DFT results

crystal, space group, case, theory, remark, result
ZrSnS3Se, Pmn21, -, PET-OMat-S+D3(BJ) (machine-learned potential), -, formation enthalpy -0.99 eV atom⁻¹
Mg3Y4Sn, "R-3m, rhombohedral", "silver dopant on a magnesium site (next to 3 Mg, 3 Sn and 8 Y), site fraction 1/12", r2SCAN meta-GGA, -, substitution energy E_sub -0.33 eV
Cd2HgZn2S5(0 1 0) surface, "Cm, monoclinic", 6.0 Å thick layer, HSE06 hybrid DFT, -, valence band maximum below the vacuum level 6.43 eV
Ca4N2BrI, R-3m, "(11-20) surface, 9.3 Å film", r2SCAN meta-GGA, -, surface energy per unit area 0.78 J m-2
AgAl, P21/m, -, r2SCAN meta-GGA, -, density of states within about 0.2 eV of the Fermi energy 0.221 states/eV per atom
TaMoAs2(10-10) surface, "P-3m1, trigonal", 8.6 Å thick layer, MS-PBEl, -, work function Φ 4.49 eV
MgScNi, "Cmcm, orthorhombic", -, DFT (PBEsol), without LO-TO splitting, top zone-centre optical mode 267 cm-1
Sr4BiSbBr2, "P21/m, monoclinic", -, HSE06 hybrid DFT, -, ρ 4.614 g/cm^3; average nearest-neighbor distance 3.294 Å; lattice parameter a 9.327 Å; cell length b 4.834 Å; lattice constant c 13.44 Å; conventional unit cell angle β 92.94 °
CdZnS2, I-42d, "(110) surface, 7.9 Å film", vdW-DF-cx, -, calculated Eg^dir 2.196 eV
Co2PtTe6(11-20) surface, "P-31m, trigonal", 13.4 Å thick layer, HISS, -, work function Φ 5.59 eV
Zr2PdS6, "P-1, triclinic", -, DFT (PBEsol), -, cell volume per atom 19.8 Å³ per atom
V3C, Pnma, -, DFT (PBEsol), -, cell volume per atom 10.7 Å³ per atom
Sc2MoAl3, R-3m, -, MN12-SX, -, density of states within about 0.4 eV of the Fermi energy 0.490 states/eV per atom
Fe2PdNi(1 0 0) surface, "I4/mmm, tetragonal", 3.6 Å thick layer, DFT (PBEsol), -, average nearest-neighbor distance 2.451 Å; geometric slab thickness excluding atomic radii 2.420 Å; smallest interatomic separation 2.435 Å
Ti5VC3, "Cmmm, orthorhombic", -, HSE06 hybrid DFT, -, density of states within about 0.4 eV of the Fermi energy 0.432 states/eV per atom
Ruddlesden–Popper Sr3V2O7, -, "scandium dopant on a strontium site (9-fold site), site fraction 1/12", r2SCAN meta-GGA, -, density of states within about 0.4 eV of the Fermi energy 0.218 states/eV per atom; DOS spin polarization near EF 93.80 %; total spin moment per cell 9 μB; highest spin magnetic moment among all atomic sites 1.028 μB
NiAuSn4, "P21/c, monoclinic", -, SevenNet-l3i5 (machine-learned potential), -, formation enthalpy -0.15 eV atom⁻¹
LaPtPdIn, P-6m2, -, DFT (PBEsol), -, lowest Γ-point phonon frequency excluding acoustic modes (imaginary reported as negative) 49.29 cm-1
SrGa2Al(0 0 1) surface, "Pnma, orthorhombic", 5.7 Å thick layer, DFT (PBEsol), -, density of states within about 0.2 eV of the Fermi energy 0.465 states/eV per atom
Ag2CdGeTe2S2, "C2, monoclinic", -, r2SCAN meta-GGA, doubtful: the cell and its end members may not have kept one structure, ΔE_mix vs. I-4 Ag2CdGeTe4 and I-4 Ag2CdGeS4 32.09 meV/atom
Zr4AsSeS4, "Cm, monoclinic", -, HSE12s, -, density of states within about 0.4 eV of the Fermi energy 0.351 states/eV per atom
Cs2LiTlCl6, Fm-3m, "Pb substituting for Li, 1 in 4", WC, doubtful, substitution energy E_sub 2.12 eV
Pb2Sn2S3Se(1 1 0) surface, "P4mm, tetragonal", 11.7 Å thick layer, DFT-LDA, -, calculated Eg^dir 1.139 eV
Fe5Co2Ni, R3m, "Ag substituting for Fe (site 2 of 5), 1 in 20", r2SCAN+rVV10, -, density of states within about 0.4 eV of the Fermi energy 0.616 states/eV per atom; DOS spin polarization near EF -53.73 %; total spin moment per cell 71.42 μB; highest spin magnetic moment among all atomic sites 3.028 μB